Compound; Symmetry; Case; Functional; Remark; Surface energy γ [J/m2]
Bi3S4Br; C2/m; (40-1) face; DFT (r2SCAN); perhaps lowered by a distortion; 0.09
Cs7O2I3; Cmmm; (110) face; r2SCAN+rVV10; -; 0.21
Ca2C3; I-43d; (411) face; DFT (r2SCAN); -; 0.82
CaNi2Si2; I4/mmm; (105) surface, no spin; DFT (r2SCAN); -; 1.42
α-ZrSi; Pnma; (001) surface; DFT (r2SCAN); -; 1.89
SnGaCo4MnCr; P4/mmm; (001) face; DFT (r2SCAN); -; 2.13
Ga2MgGeN4; I-42m; (102) face; DFT (r2SCAN); -; 2.03
Ir3NiLa2; R-3m; (20-25) face, non-spin-polarized; DFT (r2SCAN); -; 1.53